First-principles data

With ωB97M-V//r²SCAN+rVV10, we obtain for WCl5 adsorbed on amorphous Si3N4 with 4.3 NH2 and 4.3 NH per nm² (not dissociated, surface concentration 0.86E14 cm-2) (remark: not checked against measurements; one small patch, and a learned potential made the glass; the surface is metastable, as it has a lower form; a bond of the surface opens) an adsorption energy (negative if bound) of -2.37 eV.

Calculations on SiH2(NEt2)2 adsorbed on a free sheet of graphene (not dissociated, surface concentration 0.77E14 cm-2) with RPBE-D3//r²SCAN+rVV10 (remark: not checked against measurements) yield an adsorption energy (negative if bound) of -0.64 eV.

Calculations on Cl2 adsorbed on OH-terminated 4H-SiC(0001), with one OH on each top Si atom (not dissociated, surface concentration 1.02E14 cm-2) with RPBE-D3//r²SCAN+rVV10 (remark: not checked against measurements; an idealized termination) yield an adsorption energy (negative if bound) of -0.21 eV.

Calculations on GeH4 adsorbed on TiN(111) terminated by a complete O layer on the sites of the next N layer (not dissociated, surface concentration 1.08E14 cm-2) with r²SCAN+rVV10 (remark: not checked against measurements; an idealized termination) yield an adsorption energy (negative if bound) of -0.22 eV.

With r²SCAN+rVV10, we obtain for Ti(OiPr)4 adsorbed on bare monoclinic ZrO2(-111) (coverage 0.56 per nm², intact) (remark: not checked against measurements; at best metastable, as a reacted form is lower in r2SCAN+rVV10) an adsorption energy (negative if bound) of -3.76 eV.

Calculations on NiCp2 adsorbed on Si(100)-(2×1), with one OH and one H on each dimer, and every OH on the same side of the row (not dissociated, surface concentration 0.85E14 cm-2) with r²SCAN+rVV10 (remark: not checked against measurements; at best metastable, as a reacted form is lower in r2SCAN+rVV10) yield an adsorption energy (negative if bound) of -0.61 eV.

Calculations on the AlI adsorbate on the NiAl(110) slab with mixed Al–Ni termination and a pre-existing O adlayer of 10.7 atoms/nm² (0.94 nm² surface supercell) with RPBE//rev-vdW-DF2 (remark: the same calculation in rev-vdW-DF2 missed its lab check on clean surfaces; the surface itself rearranges) yield an adsorption energy (negative if bound) of -3.42 eV and a change in adsorption energy from the clean surface (positive if weaker) of -1.37 eV.

Calculations on AlEt3 adsorbed on hydroxylated anatase TiO2(001), with 4.7 terminal OH per nm² (not dissociated, surface concentration 0.78E14 cm-2) with rev-vdW-DF2//r²SCAN+rVV10 (remark: not checked against measurements; the real surface's reconstruction is left out; counts from the monomer, though the vapour can be largely dimers) yield an adsorption energy (negative if bound) of -1.22 eV.

Calculations on AlBr2Cl adsorbed on Al/Sc-terminated Al3Sc(111) with rev-vdW-DF2 (remark: this method missed its lab check) yield an adsorption energy (negative if bound) of -2.00 eV and a formation energy (against Al(s), HBr(g), HCl(g) and H2(g)) of -4.99 eV.

With RPA+rSE@PBEsol//r²SCAN+rVV10, we obtain for SiMe3(OMe) adsorbed on a free monolayer of MoS2 (not dissociated, surface concentration 0.72E14 cm-2) (remark: not checked against measurements) an adsorption energy (negative if bound) of -0.43 eV.

Calculations on SiMe3Cl adsorbed on amorphous SiO2 with 2.1 OSiMe3 and 2.1 OH per nm² (not dissociated, surface concentration 0.69E14 cm-2) with r²SCAN+rVV10 (remark: not checked against measurements; one small patch, and a learned potential made the glass) yield an adsorption energy (negative if bound) of -0.54 eV.

Calculations on MoCl4* on H-precovered Mo(110), 5.3 H nm⁻² (1.12 nm² surface supercell) with optB88-vdW//rev-vdW-DF2 (remark: the same calculation in rev-vdW-DF2 missed its lab check on clean surfaces; it may split as it lands) yield an adsorption energy (negative if bound) of -5.63 eV.